Q: What does RPBE on r2SCAN geometries give for the recoil ejection of Pd from the surface of clean Pd(100) surface (0 K, 1.21 nm² cell, outermost Pd kicked outward along the normal, 8 Pd-Pd bonds to the surface) (remark: the same calculation in r2SCAN missed its lab check on differences between elements' cohesive energies)?
A: The energy cost of removing a neutral palladium atom with all atomic positions fixed is 3.60 eV.

Q: What does r2SCAN+rVV10 on r2SCAN geometries give for the recoil ejection of C from the surface of bare 4H-SiC(11-20) (T = 0 K, cell area A = 1.07 nm², outward recoil ⊥ surface, C bound to 4 substrate Si atoms, height −1.56 Å relative to the topmost atom) (remark: not checked against measurements)?
A: The energy cost of removing a neutral carbon atom with all atomic positions fixed is 11.95 eV.

Task: estimate the PBEsol on r2SCAN geometries result for the recoil ejection of H2O from the surface of hydroxylated monoclinic HfO2(001), with 7.6 bridging OH per nm², then modified (added HCl: 5.7 per nm²) (H2O recoiling as a unit along the outward normal, bound to the surface by 1 O–Hf bond, its O initially 1.14 Å below the uppermost atom, 1.06 nm² supercell at 0 K) (remark: not checked against measurements).
Answer: single-point removal energy of neutral H2O with no geometry optimization 1.96 eV

Q: What does RPBE on r2SCAN geometries give for the recoil ejection of O from the surface of rearranged form of amorphous Al2O3 with F (kick along the outward normal to the O atom, which has 2 O-Al bonds to the surface and lies 2.28 Å below the highest atom, 1.11 nm² cell at 0 K) (remark: not checked against measurements; a learned potential made the glass)?
A: The energy cost of removing a neutral oxygen atom with all atomic positions fixed is 8.52 eV.

Q: What does r2SCAN give for the recoil ejection of F from the surface of F-modified Cl-Si(111) (originally one Cl on each top Si, 0.9 F/nm² in place of Cl) (PKA: F with 1 F–Si bond to the surface, depth from topmost atom: 0.46 Å, direction: outward normal, cell: 1.15 nm², temperature: 0 K) (remark: this method missed its lab check on differences between elements' cohesive energies)?
A: The energy cost of removing a neutral fluorine atom with all atomic positions fixed is 5.73 eV.

Task: estimate the HSE06 on r2SCAN geometries result for the recoil ejection of F from the surface of F-modified Ge(100) (3.1 F atoms/nm² added to the clean p(2×2) buckled-dimer surface) (1.28 nm² slab at 0 K, outermost F launched along the outward normal, 1 bond to substrate Ge) (remark: the same calculation in r2SCAN missed its lab check on differences between elements' cohesive energies).
Answer: energy cost of removing a neutral fluorine atom with all atomic positions fixed 4.61 eV

Task: estimate the r2SCAN result for the recoil ejection of AlO from the surface of O/Al(110) at a coverage of 1.1 atoms/nm² (kick along the outward normal to the group AlO as a whole with ligands that it shared with its neighbours, which has 6 Al-Al and 2 O-Al bonds to the surface and whose Al lies 0.43 Å below the highest atom, 0.90 nm² cell at 0 K) (remark: this method missed its lab check on differences between elements' cohesive energies).
Answer: single-point removal energy of neutral AlO with no geometry optimization 5.88 eV

Q: What does r2SCAN+rVV10 on r2SCAN geometries give for the recoil ejection of SiF2 from the surface of initially bare β-Si3N4(10-10), then modified (added HF: 6.8 per nm²) (kick along the outward normal to the group SiF2 as a whole, which has 2 Si-N bonds to the surface and whose Si lies 2.26 Å below the highest atom, 1.32 nm² cell at 0 K) (remark: not checked against measurements)?
A: The single-point removal energy of neutral SiF2 with no geometry optimization is 8.44 eV.

Task: estimate the RPBE on r2SCAN geometries result for the recoil ejection of NH2 from the surface of AlN(0001) with 3/4 ML NH2 and 1/4 ML NH3 on the Al top layer (NH2 recoiling as a unit along the outward normal, bound to the surface by 1 N–Al bond, its N initially 0.57 Å below the uppermost atom, 1.00 nm² supercell at 0 K) (remark: not checked against measurements).
Answer: single-point removal energy of neutral NH2 with no geometry optimization 3.92 eV

Task: estimate the r2SCAN+rVV10 on r2SCAN geometries result for the recoil ejection of B from the surface of free-standing single-layer hexagonal BN (outermost B atom with 3 B-N bonds to the surface, recoil along the outward surface normal, 4.06 nm² cell, 0 K) (remark: not checked against measurements).
Answer: energy cost of removing a neutral boron atom with all atomic positions fixed 16.97 eV

Task: estimate the r2SCAN+rVV10 on r2SCAN geometries result for the recoil ejection of Si(CH3)3 from the surface of α-cristobalite SiO2(101) bearing 2.4 trimethylsiloxy groups and 2.4 OH per nm² (Si(CH3)3 recoiling as a unit along the outward normal, bound to the surface by 1 Si–O bond, its Si initially 2.25 Å below the uppermost atom, 1.63 nm² supercell at 0 K) (remark: not checked against measurements).
Answer: single-point removal energy of neutral Si(CH3)3 with no geometry optimization 6.34 eV

Task: estimate the r2SCAN result for the recoil ejection of O from the surface of bare bixbyite In2O3(111) (T = 0 K, cell area A = 1.78 nm², outward recoil ⊥ surface, O bound to 4 substrate In atoms, height −1.36 Å relative to the topmost atom) (remark: not checked against measurements).
Answer: energy cost of removing a neutral oxygen atom with all atomic positions fixed 6.46 eV